With LAK on r2SCAN geometries, we obtain for a Ga atom (bonded to 4 O; to 5 O without the defect; 2.09 Å from the defect) at an O vacancy (charge 0; the missing O was bonded to 3 Ga; nearest metals Ga at 1.4 Å, Ga at 1.7 Å, Ga at 2.1 Å, Ga at 3.1 Å and Ga at 3.6 Å) in amorphous In-Ga oxide (In:Ga = 1:5) (remark: such values missed their lab check; a learned potential made the glass) a quadrupole coupling C_Q of ⁷¹Ga of 39.7 MHz.